Simulation summary

AlN(10-10), with one OH on each top Al and one H on each top N, band of the antisymmetric C-H stretch of CH3 bonded to N (the higher in wavenumber of 2 such; 5 modes per cell) at the reacting site after the step O-H* + Hf(NMe2)4 → O-Hf(NMe2)3* + HNMe2, 0.9 nm² cell by r2SCAN+rVV10 (remark: noisy force constants; the product may have lower forms) → Cartesian force constant between the bond's two atoms (along the bond) 28.9 eV/Å²